DFT results

Task: estimate the r2SCAN+rVV10 shifted to the HSE06 gap result for C13H16O4 in P-1.
Answer: real part of the refractive index at 589 nm with the electric field 34° off the b axis 1.52, refractive index n for 589 nm light polarised at 55° to the c axis 1.81 and refractive index n for 589 nm light polarised at 35° to the c axis 2.00